DFT (r2SCAN) run on amorphous oxide with a metal composition of In:Ga:Zn = 3:1:1, O atom (bonded to 3 In and 1 Ga; 3.48 Å from the defect) at an O vacancy holding one H (charge -1; as H on metal; the missing O was bonded to 3 In and 1 Ga; nearest metals Ga at 1.4 Å, In at 2.0 Å, In at 2.5 Å, In at 3.6 Å and Ga at 3.9 Å) (remark: not checked against measurements; a learned potential made the glass; metals trap two of the electrons, and in HSE06 such forms are almost never as stable as charge +1; without the cell's charged background, about 0.2 eV higher per unit of positive charge; with the core hole its sign may differ) finished: initial-state O 1s binding-energy shift (relative to its element's mean in the defect-free film) = 0.35 eV, initial-state O 1s binding-energy shift (relative to the same atom without the defect) = -0.07 eV
DD-PBE0 on HSE06 geometries run on rutile (TiO₂), O-site F, charge 0, spin 1/2, about Cs symmetry, nucleus: Ti with 6 O at 1.92 to 2.00 Å, 3.5 Å from the atom with the most spin (remark: not checked against measurements) finished: quadrupole coupling eQVzz/h of ⁴⁷Ti = -12.6 MHz
RPBE//rev-vdW-DF2 run on N₂H₄(ad) → NH₂NH(ad) + H(ad) on EtCp/Ru(0001) (EtCp precoverage 1.3 × 10¹⁴ cm⁻²), lateral cell area: 1.59 nm² finished: activation barrier from the adsorbed reactant = 1.06 eV, reverse activation barrier from the separately adsorbed products = 1.48 eV
HSE06 on r2SCAN+rVV10 geometries run on rock salt AlN with Be on 4.17% of the cation sites and Hf on 4.17% of the cation sites, stress-free, one quasi-random Al44Be2Hf2N48 cell (remark: the same calculation in r2SCAN+rVV10 missed its lab check) finished: energy relative to the wurtzite phase = 289.6 meV per formula unit
r2SCAN+rVV10 run on MeOH adsorbed on hydroxylated monoclinic HfO2(-111), with 2.3 terminal OH, 2.3 bridging OH and 2.3 H2O per nm², 0.76 intact molecules per nm² (remark: not checked against measurements) finished: adsorption energy (negative if bound) = -1.21 eV
DFT (LDA) run on zinc blende GaN with Ge on 12.5% of the cation sites and compensating vacancies on 4.17% of the cation sites, stress-free, one quasi-random Ga40Ge6N48 cell (remark: not checked against measurements) finished: lattice constant a = 4.449 Å
harmonic transition-state theory on RPBE//rev-vdW-DF2 run on reaction Al(CH3CH(CH2)CH3)* + H* → Al* + CH3CH(CH3)CH3* on Al-terminated Al3Ti(110) finished: log10 of the forward rate constant in s⁻¹ (200 °C, per site at unit coverages) = -4.2, log10 of the forward rate constant in s⁻¹ (300 °C, per site at unit coverages) = -1.1, log10 of the forward rate constant in s⁻¹ (400 °C, per site at unit coverages) = 1.0, log10 of the backward rate constant in s⁻¹ (300 °C, per site at unit coverages) = -3.7
optB88-vdW//r2SCAN+rVV10 run on bare Mo(110), reaction MoO2Cl2 → MoO2Cl2* (between the inhibitors) at a full inhibitor layer of trimethoxy(propyl)silane (bound by Si(nPr)(OMe)3 → SiC5H13O2* + CH2O* + ½ H2; 2.0 per nm²), 1.54 nm² cell (remark: not checked against measurements; the adsorbed precursor is ionized, so this holds only at about one per cell; the top may be a constrained point on the way into the layer) finished: activation barrier (from the adsorbed state) = 0.08 eV
DFT (r2SCAN) run on amorphous oxide with a metal composition of In:Ga:Zn = 1:3:2, O atom (bonded to 1 In, 1 Ga and 2 Zn; 3.05 Å from the defect) at an O vacancy (charge +2; the missing O was bonded to 1 In, 1 Ga and 1 Zn; nearest metals Zn at 2.4 Å, In at 2.5 Å, Ga at 2.8 Å, Zn at 3.1 Å and Zn at 3.3 Å) (remark: such values missed their lab check; a learned potential made the glass) finished: quadrupole coupling C_Q of ¹⁷O = -1.99 MHz, field-gradient asymmetry η = 0.81
LAK + defect scattering theory run on CuAl (C2/m), Al-site Ru, Al(4i) site with dNN = 2.50 Å (to Cu), cell angle β = 125° (remark: not checked against measurements) finished: residual resistivity in the dilute limit (averaged over directions) = 31.8 μΩ cm per at.%
DFT (PBEsol) run on rutile TiO2 with 1 Y for Ti and 1 Sb for Ti in 8 formula units, lowest arrangement found, stress-free, space group C2/m, the ideal rutile cell's axes a ≤ b (remark: not checked against measurements; functionals disagree on whether it's polar; undoped rutile TiO2 comes out much too soft; includes local shifts around the defects) finished: ionic polarization from formal charges = 0.0 μC/cm²
r2SCAN+rVV10 run on H-covered Si(001)-2×1, band of the Si-H stretch of SiH2 bonded to two Si (the lower in wavenumber of 2 such; one mode per cell) at the reacting site before the step H* + H* → H2(g) (with both atoms from the first of two neighbouring top atoms that aren't dimerised (SiH-H and GeH-H); each site atom also has an outer H), 2.4 nm² cell finished: mean length of the stretching bonds = 1.493 Å, Cartesian force constant between the bond's two atoms (along the bond) = 15.9 eV/Å²
PBE0-D3(BJ)//ωB97X-D3(BJ) run on gas-phase dissociative electron attachment e⁻ + PH2(OtBu) → PH(OtBu) + H⁻ (remark: not checked against measurements) finished: thermochemical threshold energy at 0 K = 2.51 eV
rev-vdW-DF2//r2SCAN+rVV10 run on bare rhodium(111), reaction BuSH → SBu* + H* (by S-H scission; BuSH = butanethiol), slab cell with a surface area of 0.99 nm² (remark: not checked against measurements; its electronic state is in doubt; r2SCAN+rVV10's magnetism here may be an artefact) finished: reaction energy (from the separated reactants to the adsorbed products, with the surface annealed) = -2.73 eV
PBE0-D3(BJ)//ωB97X-D3(BJ) run on gaseous RuHF3, name: trifluorohydridoruthenium (remark: not checked against measurements; a ground state's spin is unsure) finished: vertical ionization energy = 10.66 eV, adiabatic ionization energy = 10.39 eV, vertical electron affinity = 1.55 eV, adiabatic electron affinity = 3.17 eV
ωB97X-D3(BJ) run on gaseous CdF, name: cadmium monofluoride finished: zero-point energy = 0.032 eV, harmonic wavenumber = 512 cm-1
DFT (r2SCAN) run on low-density amorphous InGaZnO₄ (5.24 g/cm³), O atom (bonded to 1 In and 2 Zn; 2.63 Å from the defect) at interstitial H (charge -1; as a hydroxyl; nearest metals In at 2.4 Å, In at 2.5 Å, Zn at 2.6 Å, Zn at 2.8 Å and Ga at 3.1 Å) (remark: such values missed their lab check; a learned potential made the glass; metals trap two of the electrons, and in HSE06 such forms are almost never as stable as charge +1; includes a lasting rearrangement of the glass) finished: quadrupole coupling C_Q of ¹⁷O = 5.36 MHz, field-gradient asymmetry η = 0.30
a collision-limit estimate on ωB97M(2)//PBE0-D3(BJ) run on gas-phase reaction Rh(thd)(cod) → Rh(thd) + cod, cod: 1,5-cyclooctadiene, thd: 2,2,6,6-tetramethyl-3,5-heptanedionato (remark: not checked against measurements; the functionals disagree widely; a ground state's spin is unsure) finished: log10 of an upper bound on the high-pressure rate constant in s⁻¹ (200 °C) = -23.5, log10 of an upper bound on the high-pressure rate constant in s⁻¹ (300 °C) = -15.7, log10 of an upper bound on the high-pressure rate constant in s⁻¹ (400 °C) = -10.3
r2SCAN+rVV10 run on S substituting for Si at the coincidence interface of Pnma NiSi(010) with two sheets of graphene, substituting on the most open Si site, one solute atom per 1.13 nm², matched at 4:21 surface cells, rotated by 12.6°, graphene strained by 2.4% and 1% (remark: not checked against measurements; an idealized interface, with no sites tried inside the graphene) finished: segregation energy from a substitutional site in bulk NiSi (negative if bound) = -1.95 eV
PBE0-D3(BJ)//ωB97X-D3(BJ) run on dissociative attachment of a free electron to SnHBr (gas phase, products SnBr⁻ and H) (remark: not checked against measurements) finished: thermochemical threshold energy at 0 K = 0.97 eV
r2SCAN-D4//ωB97M-V run on the gas-phase reaction Pd(hfac)2 + H2 → PdH(hfac) + Hhfac, hfac: hexafluoroacetylacetonato (remark: not checked against measurements; the saddle lies below the separated products; oxidative addition wasn't searched) finished: activation enthalpy at 298 K (one step, from separated reactants) = 89.5 kJ/mol
ωB97M-V//ωB97X-D3(BJ) run on gas-phase dissociation W(NtBu)2(NMe2)⁺ → W(NtBu)2 + NMe2⁺ (remark: not checked against measurements; spin-contaminated; a ground state's spin is unsure; the ion is taken intact, though it has a lower isomer) finished: dissociation energy at 0 K = 6.10 eV
ωB97M-V/SMD//B3LYP-D4 run on second transition state in the aqueous cleavage of the Ga-O bond of Ga(OH)2(H2O)-OSi(OH)3 (a cluster model of a silicate of Ga) by F⁻, 3 further explicit waters, etchant at 1 mol/L, a path on which the metal first binds the new group; at this point: 2 H transfers finished: Ga-O Wiberg bond order (bond to the leaving group) = 0.40, intrinsic atomic orbital charge on the central Ga = 1.32 e, intrinsic atomic orbital charge on the leaving O = -1.00 e
PBE0-D3(BJ)//ωB97X-D3(BJ) run on gas-phase dissociative electron attachment e⁻ + 2-C4F8 → CF3CFCFCF2⁻ + F, parent molecule: (E)-octafluoro-2-butene (remark: not checked against measurements) finished: thermochemical threshold energy at 0 K = 2.72 eV
B2GP-PLYP-D3(BJ)//ωB97X-D3(BJ) run on gas-phase ion-pair formation e⁻ + WO(NMe2) → W(NMe2)⁺ + O⁻ + e⁻ (remark: not checked against measurements) finished: thermochemical threshold energy at 0 K = 12.49 eV
scalar-relativistic MP2 run on two-atom system of uncharged Be and B in free space, lowest-lying state found, measured from the free-atom dissociation limit (remark: not checked against measurements) finished: interaction energy (1.2 Å apart) = 3.832 eV, interaction energy (1.3 Å apart) = 1.791 eV, interaction energy (1.4 Å apart) = 0.527 eV, interaction energy (1.5 Å apart) = -0.188 eV
transition-state theory on rev-vdW-DF2//r2SCAN+rVV10 (no better than guessing on published processes) run on clean (0001) surface of ruthenium in comparison with amorphous HfO₂ bearing 6.7 OH per square nanometer, initial uptake of tetrakis(dimethylamido)hafnium after the inhibitor 3-hexyne (100 Pa; a layer with a one-molecule gap in each cell wherever it stays), gas-phase precursor at a pressure of 10 Pa (remark: this method missed its lab check on sticking probabilities; first steps on ideal surfaces, not a film's selectivity; one patch of a glass that a learned potential made; this approach missed its lab check on selectivity; uptake on Ru(0001) is rough) finished: log10 of the uptake rate on Ru(0001) over that on HfO2 (150 °C) = -14.9, log10 of the uptake rate on Ru(0001) over that on HfO2 (250 °C) = -14.1, log10 of the uptake rate on Ru(0001) over that on HfO2 (350 °C) = -13.3
LAK on r2SCAN geometries run on In₂O₃ in the amorphous phase, O atom (bonded to 3 In; 3.03 Å from the defect) (the higher in coupling of 2 such) at an O vacancy (charge 0; the missing O was bonded to 4 In; nearest metals In at 1.6 Å, In at 1.8 Å, In at 2.2 Å, In at 2.5 Å and In at 3.6 Å) (remark: such values missed their lab check; a learned potential made the glass) finished: quadrupole coupling C_Q of ¹⁷O = 3.48 MHz
DFT (r2SCAN) run on beta-Ga2O3 (C2/m), interstitial H next to interstitial O, charge +1, at a 3-fold site of O, C1 symmetry, local vibrational mode: the 4th highest of 4, a bend or wag of H across its bond to O finished: harmonic wavenumber = 956 cm-1, harmonic wavenumber (¹⁸O in place of ¹⁶O at an O 1.01 Å from the defect's H) = 951 cm-1
DFT (r2SCAN) run on diamond (C), W interstitial, zero net charge finished: distance from W to C (the nearest C) = 1.76 Å, stretching force constant between W and C (the nearest C) = 49.4 eV/Å², distance from W to C (the 2nd to 3rd nearest C) = 1.86 Å, stretching force constant between W and C (the 2nd to 3rd nearest C) = 38.6 eV/Å², distance from W to C (the 4th nearest C) = 1.87 Å, stretching force constant between W and C (the 4th nearest C) = 37.5 eV/Å²
scalar-relativistic r2SCAN run on two-atom system of uncharged H and Cl in free space, lowest-lying state found, classical elastic scattering, repulsive part of the interaction, vs. relative kinetic energy (remark: not checked against measurements) finished: momentum-transfer cross section (at 100 eV) = 0.732 Å², momentum-transfer cross section (at 300 eV) = 0.299 Å², momentum-transfer cross section (at 1000 eV) = 0.0834 Å², momentum-transfer cross section (at 3000 eV) = 0.0216 Å²
r2SCAN+rVV10 run on antipolar orthorhombic (Pbca) HfO2 with Er on 18.8% of the cation sites and compensating vacancies on 4.69% of the O sites, stress-free, one quasi-random Hf26Er6O61 cell (remark: a more distorted form of the stress-free antipolar phase is lower) finished: mean Bader charge of Er = 2.21 e, mean Bader charge of Hf = 2.72 e, mean Bader charge of O = -1.38 e